{"compound": "Ba₂HfS₂Se₂(1 0 0)", "space_group": "I4/mmm", "system": "film thickness 12.3 Å", "method": "sX-LDA", "CBM depth below vacuum [eV]": 3.9}
{"compound": "Ca₂CdSb₂(1 0 0)", "space_group": "Pnma", "system": "film thickness 10.7 Å", "method": "r²SCAN+rVV10", "CBM depth below vacuum [eV]": 2.2}
{"compound": "Li2CaAg2As2", "space_group": "R-3m", "system": "(10-11) surface, 11.2 Å film", "method": "HSE06 hybrid DFT", "CBM depth below vacuum [eV]": 3.1}
{"compound": "Rb₂GeClBr₃(1 0 0)", "space_group": "Immm", "system": "film thickness 12.9 Å", "method": "r2SCAN meta-GGA", "CBM depth below vacuum [eV]": 3.1}